First-principles data

ordered zincblende In₀.₅Ga₀.₅As, migration of the Zn interstitial, charge state +2 by DFT-r2SCAN => migration barrier (within the (0 0 1) plane) 0.72 eV, upper bound on the migration barrier (in all three dimensions) 0.78 eV
polar orthorhombic hafnium dioxide, migration of the S interstitial, charge state -2 by RPA+ on HSE06's orbitals (remark: this method missed its lab check) => migration barrier (along [0 0 1]) 1.14 eV
zinc(II) oxide, migration of the P interstitial, charge state +3 by DFT-r2SCAN (remark: In r2SCAN a form with the displaced host atom further from the guest, or the host further rearranged, lies up to 0.3 eV below the lowest compact form; At the lowest form or the saddle a carrier is only weakly bound, and spreads over much of the supercell; this method missed its lab check) => migration barrier (within the (0 0 1) plane) 1.37 eV
gallium(III) nitride, diffusion of N-site As via N vacancies, charge state +1 by DFT-HSE06 => migration barrier (in all three dimensions) 4.57 eV, top of the highest hop in which the guest moves 3.15 eV
monoclinic ordered TiGe₀.₇₅Si₀.₂₅ (P2₁/m), Ge vacancy diffusion, path: the easiest by r²SCAN on a learned potential's paths => migration barrier 0.68 eV
elemental silicon, migration of the K interstitial, charge state +1 by DFT-r2SCAN => migration barrier (in all three dimensions) 1.45 eV
anatase titania, migration of the He interstitial, charge state 0 by DFT-HSE06 (remark: this method missed its lab check) => migration barrier (in all three dimensions) 0.18 eV
zircon-type hafnium orthosilicate, migration of the Ti interstitial, charge state +4 by RPA+ on HSE06's orbitals (remark: r2SCAN's barrier changed by +0.55 eV from the smaller supercell to the larger, so it may not be converged in the cell's size; this method missed its lab check) => migration barrier (along [0 0 1]) 1.25 eV
bulk 2H-molybdenum(IV) sulfide, migration of the Co interstitial, charge state +1, unpaired electrons: 2 by DFT-HSE06 => migration barrier (within the (0 0 1) plane) 0.44 eV
MgO, F migration by the vacancy mechanism, rock-salt, on O's site, paired with a vacancy of O, charge +1 by RPA+ on r²SCAN's orbitals (remark: At the highest saddle the closed shell isn't the lowest electronic state; this method missed its lab check) => migration barrier (in all three dimensions) 4.36 eV
hcp cobalt metal, diffusion of Co-site W via Co vacancies by DFT-r2SCAN (remark: In r2SCAN this host's supercell distorts by itself, as its close-packed layers shift by about 0.02 Å into pairs, which gains about 0.3 eV) => migration barrier (in all three dimensions) 0.78 eV, top of the highest hop in which the guest moves 0.50 eV, activation energy of diffusion 2.66 eV; vs experimental value: Co (phase not stated): activation energy of diffusion 238.4 kJ/mol (for W, 1373 to 1573 K, chemical diffusion, 0-5 at% W)
zinc telluride, migration of the Ag interstitial, charge state +1 by RPA+ on HSE06's orbitals (remark: this method missed its lab check) => migration barrier (in all three dimensions) 0.23 eV
fluorite-type calcium difluoride, Ca vacancy diffusion, charge state -2 by DFT-r2SCAN (remark: not checked against measurements) => migration barrier (one hop, over the shortest distance, 3.85 Å) 2.19 eV
Si3N4, As migration by the interstitial mechanism, β-phase, charge -1 by DFT-HSE06 (remark: this method missed its lab check) => migration barrier (along [0 0 1]) 0.36 eV
zincblende zinc(II) sulfide, migration of the Co interstitial, charge state +2, unpaired electrons: 3 by DFT-HSE06 => migration barrier (in all three dimensions) 0.73 eV
In2O3 (Ia-3), La migration by the interstitial mechanism, bixbyite, charge +3 by DFT-HSE06 => migration barrier (in all three dimensions) 2.10 eV